First-principles data

Q: What does MVS give for the (001) surface of RbO4I in I41/a (6.5 Å film)?
A: The calculated bandgap is 4.13 eV.

Experiment gives bulk CeSF (tetragonal, PbFCl type, P4/nmm) an optical gap of 2.3 eV (diffuse reflectance).
Q: What does MS-PBEl give for the (100) surface of CeSF in P4/nmm (13.6 Å film)?
A: The calculated bandgap is 0.00 eV.